When CrO(SO4) [P-1] (element: Cr) is calculated with PBEsol+U+V, the average U value from linear response theory is 7.97 eV, the linear-response inter-site V averaged over the ligands is 1.63 eV and the d-state share of the valence band edge calculated with PBEsol+U+V is 14 %.
We ran a study of an altermagnet's splitting in HSE06 (with r2SCAN+U's k-mesh correction) on ZnMnO2 [Pna21] (remark: from a coarse k-mesh) and found that its HSE06 mean altermagnetic band splitting is 0.014 eV.
When FeRuF6 [R-3] is calculated with r2SCAN+U, the ρ is 4.53 g/cm³.
When KAlSbCl7 [R3] is calculated with PBE, the E_form is -1.43 eV atom⁻¹.
When Cs2NiCl4 [I4/mmm] is calculated with PBE, the ρ is 3.61 g/cm³, the energy above the convex hull of competing phases is 33 meV/atom and the cohesive energy per atom is 3.14 eV atom⁻¹.
When MnGaAlTe4 [I-4] is calculated with r2SCAN, the E_form is -0.51 eV atom⁻¹.
We ran r2SCAN+U on Ba3Co3O8 [C2/c] and found that its ρ is 5.70 g/cm³.
When cobalt monochloride (CoCl) [P63/mmc] (u: 4.5, double counting: following, kelvin: 600) is calculated with PBEsol+DMFT at 600 K with U = 4.5 eV, the relative DMFT spectral weight of the magnetic ions at the poorer gap edge (taken as 0 for no gap or a gap set by a wide band) is 0.0 %.
We ran r2SCAN on KAu3Zn2 [P6/mmm] and found that its ρ is 10.22 g/cm³, its cohesive energy per atom is 2.63 eV atom⁻¹ and its density of states at the Fermi level is 0.33 per eV per atom.
When dicobalt silicide (Co2Si) [Pnma] is calculated with r2SCAN, the E_form is -0.32 eV atom⁻¹. In the lab, it shows a formation enthalpy of -27.6 kcal/mol (298 K, listed as formation energy).
When Ba2FeAuO6 [Fm-3m] (transition: Néel) is calculated with r2SCAN linear response, Monte Carlo, the AFM transition temperature T_N from linear-response J_ij is 318 K.
When Cs2TlYI6 [Fm-3m] is calculated with r2SCAN, the magnetic moment per atom is 0.00 μB/atom.
When TbNiGa2 [Cmmm] is calculated with PBE (remark: 4f moments left out), the magnetic moment per atom is 0.00 μB/atom.
We ran r2SCAN+rVV10 on CsAg2As [I41/amd] and found that its ρ is 5.20 g/cm³, its energy above the convex hull of competing phases is 156 meV/atom and its cohesive energy per atom is 2.71 eV atom⁻¹.
We ran r2SCAN on Ti2SnB [R-3m] and found that its ρ is 6.16 g/cm³, its cohesive energy per atom is 5.28 eV atom⁻¹ and its density of states at the Fermi level is 0.443 per eV per atom.
We ran PBE on rutile HfO2 [P42/mnm] (no spin) and found that its ρ is 9.06 g/cm³ and its cohesive energy per atom is 7.65 eV atom⁻¹. As measured, HfO2 (monoclinic, P21/c) has a cohesive energy of 7.81 eV per atom (atomization enthalpy at 298 K, thermochemical cycle). As measured, HfO2 (phase not stated) has a density of 10.108 g/cm³ (X-ray diffraction).
We ran r2SCAN on Mn3AsSe2 [Immm] and found that its calculated VBM–CBM gap is 0.00 eV.
When BaCeF6 [Cmme] is calculated with r2SCAN+U, the volume is 16.7 Å³ per atom.
When CaIrNbO6 [P21] is calculated with r2SCAN+rVV10, the volume is 12.4 Å³ per atom.
When YMgAl [Imma] is calculated with PBE, the magnetic moment per atom is 0.00 μB/atom.
We ran LDA on MnHf3N3 [P4/mmm] (compare: mixture) and found that its DFT-LDA atomic volume is 11.27 Å³ per atom, its LDA-calculated formation enthalpy ΔH_f at 0 K is -1.795 eV atom⁻¹ and its maximum local magnetic moment (LDA) is 0.54 Bohr magnetons.
We ran r2SCAN on Ca2YbBe3Si3 [P-6m2] and found that its ρ is 3.62 g/cm³, its cohesive energy per atom is 3.95 eV atom⁻¹ and its density of states at the Fermi level is 0.73 per eV per atom.
When ZrTi2N3I3 [Pmm2] is calculated with PBE, the E_form is -1.23 eV atom⁻¹.
When cubic perovskite LaNiO3 is calculated with r2SCAN (remark: the magnetic order is undecided), the highest magnetic moment on any atom is 1.00 Bohr magnetons, the magnetic polarization J is 0.21 T, the magnitude of the spin polarisation P at the Fermi energy is 100 % and the lowest energy among non-FM spin configurations, referenced to FM is 2 meV per magnetic atom.
We ran HSE06+D3 on IrTaTe4 [C2/m] and found that its volume is 24.4 Å³ per atom.
We ran r2SCAN+rVV10 on PbLa3Se3 [C2] and found that its E_form is -1.92 eV atom⁻¹.
We ran HSE06 on KBe2F5 [P31m] and found that its calculated E_g^dir is 9.32 eV.
When LiZnN [F-43m] is calculated with derived from r2SCAN and from AFQMC on cohesion (with the RPA's size correction), the cohesive energy density (CED) by auxiliary-field QMC is 0.315 eV/Å³.
When ScMnBi2 [P-3m1] is calculated with r2SCAN, the ρ is 8.28 g/cm³, the energy above the convex hull of competing phases is 55 meV/atom, the cohesive energy per atom is 3.34 eV atom⁻¹ and the density of states at the Fermi level is 0.46 per eV per atom.
We ran r2SCAN on CeScAs [I4/mmm] and found that its magnetic moment per atom is 0.92 μB/atom.
When Ca2Ge2Bi [Immm] (NSP calculation) is calculated with r2SCAN, the E_form is -0.57 eV atom⁻¹.
When EuIrGa3 [I4mm] is calculated with r2SCAN, the magnetic moment per atom is 0.00 μB/atom.